{"compound": "Si dangling bond back-bonded to two Si and one O near the interface of the HfO2/SiO2/Si(001) stack", "system": "0.5 Å into the Si from interface 4, the lower (001) face of Si against SiO2, total charge 0, reaction: Si-H + HCl → Si-Cl + H2", "method": "r²SCAN", "remark": "one path at one site in one model; only H's modes are counted, with one too many at the saddle; not checked against measurements", "vibrational zero-point term in the forward activation barrier for ¹H [eV]": -0.070, "change in forward barrier height due to zero-point energy, deuterated [eV]": -0.049, "zero-point shift of the backward barrier, protium [eV]": -0.019, "zero-point energy correction to the reverse barrier for deuterium [eV]": -0.013, "reaction ZPE change, products minus reactants, with ¹H [eV]": -0.051, "ΔZPE of reaction for D [eV]": -0.036}
{"compound": "a Si dangling bond (backed by two C and one N) near the interface of nitrided SiO2 on 4H-SiC(11-20)", "system": "0.6 Å into the 4H-SiC from interface 1, total charge +1, reaction: Si-H + H on an anion → bare Si + H2", "method": "r²SCAN", "remark": "one path at one site in one model; only H's modes are counted; the same calculation in HSE06 missed its lab check", "vibrational zero-point term in the forward activation barrier for ¹H [eV]": -0.173, "change in forward barrier height due to zero-point energy, deuterated [eV]": -0.122, "zero-point shift of the backward barrier, protium [eV]": 0.008, "zero-point energy correction to the reverse barrier for deuterium [eV]": 0.006, "reaction ZPE change, products minus reactants, with ¹H [eV]": -0.181, "ΔZPE of reaction for D [eV]": -0.128}
{"compound": "an O vacancy near the interface of amorphous SiO2 on amorphous InGaZnO4", "system": "5.9 Å into the amorphous SiO2 from interface 2, total charge 0, reaction: Si-Si + H2 → Si-H + H-Si", "method": "r²SCAN", "remark": "one path at one site in one model; may include a change elsewhere in the stack; only H's modes are counted; not checked against measurements", "vibrational zero-point term in the forward activation barrier for ¹H [eV]": 0.059, "change in forward barrier height due to zero-point energy, deuterated [eV]": 0.042, "zero-point shift of the backward barrier, protium [eV]": -0.109, "zero-point energy correction to the reverse barrier for deuterium [eV]": -0.077, "reaction ZPE change, products minus reactants, with ¹H [eV]": 0.168, "ΔZPE of reaction for D [eV]": 0.119}
{"compound": "an O vacancy near the interface of amorphous Al2O3 on amorphous SiO2", "system": "5.2 Å into the amorphous Al2O3 from interface 1, total charge +1, reaction: H in the O vacancy → the vacancy + H on a nearby anion", "method": "r²SCAN", "remark": "one path at one site in one model; the products have a lower arrangement; only H's modes are counted, with one too many at the saddle; not checked against measurements", "vibrational zero-point term in the forward activation barrier for ¹H [eV]": 0.068, "change in forward barrier height due to zero-point energy, deuterated [eV]": 0.048, "zero-point shift of the backward barrier, protium [eV]": -0.042, "zero-point energy correction to the reverse barrier for deuterium [eV]": -0.030, "reaction ZPE change, products minus reactants, with ¹H [eV]": 0.111, "ΔZPE of reaction for D [eV]": 0.078}